First-principles data

Compound  Case  Functional  Remark  Shortest F(adsorbate)-Hf(surface) bond length [angstrom]
atomic F adsorbed on aminated monoclinic HfO2(001), with 3.8 bridging NH2 and 3.8 bridging OH per nm²  surface coverage 0.95 /nm²  r2SCAN+rVV10  the surface is metastable, as it has a lower form; a bond of the surface opens  2.13